Computed values

| crystal | space group | functional | average electron effective mass [m₀] |
|---|---|---|---|
| MgGeSe2 | P-3m1, no. 164 | N12-SX | 0.17 |